rVV10 predicts that Pt₃TeSSe₄ (P3m1) has a ΔE_f of -0.35 eV atom⁻¹.

DFT-PBEsol gives AuInAt4 (I-4) a bulk elastic modulus of 10 GPa.

DFT-r2SCAN predicts that BaBO₃ (P1) (remark: without LO-TO splitting) has a highest-frequency Γ mode without LO–TO splitting of 1422 1/cm.

DFT-PBEsol gives Rh₂MnSi (Fm3̄m) (remark: without LO-TO splitting) a highest-frequency Γ mode without LO–TO splitting of 269 1/cm.